Computed values

With DFT (PBEsol), we obtain for Mn3Si (trimanganese silicide) in No. 223 (P = 6 GPa) a magnetic moment per atom of 0.4 Bohr magnetons per atom.
Calculations on LiNbO3-type MnO3Ti ((0001) plane strained biaxially by -0.8%) with DFT (PBEsol) yield a magnetic moment per atom of 0.0 Bohr magnetons per atom.
Calculations on rutile nickel difluoride in No. 136 with BLYP yield a magnetic moment per atom of 0.0 Bohr magnetons per atom.
With GAM, we obtain for MgMn3SeTe3 in No. 38 (lattice fixed to that of MgZn3SeTe3) a magnetic moment per atom of 1.9 Bohr magnetons per atom.
With optPBE-vdW, we obtain for Ir4MnTa3 in No. 65 a magnetic moment per atom of 0.2 Bohr magnetons per atom.
Calculations on CrF6K in No. 148 (up-up-down spin configuration) with hybrid DFT (HSE06) yield a magnetic moment per atom of 0.0 Bohr magnetons per atom.
Calculations on Cu2DyPb in No. 225 with DFT (LDA) yield a magnetic moment per atom of 1.3 Bohr magnetons per atom.
Calculations on FeIr2PdTi2Tl2 in No. 115 (lattice fixed to that of Ti2FeIr2PdAl2) with PBEsol+SOC yield a magnetic moment per atom of 0.1 Bohr magnetons per atom.
Calculations on Fe3Hf4Mn in No. 123 with DFT (r2SCAN) yield a magnetic moment per atom of 0.1 Bohr magnetons per atom.
With WC, we obtain for KU2Te6 in Immm a magnetic moment per atom of 0.4 Bohr magnetons per atom.
With DFT (PBEsol), we obtain for Fe2Pd9Bi in I4/mmm (I4/mmm order with 56% unlike pairs) a magnetic moment per atom of 0.7 Bohr magnetons per atom.
With DFT (r2SCAN), we obtain for CuFe4V4Zn3 in No. 107 (remark: doubtful) a magnetic moment per atom of 0.4 Bohr magnetons per atom.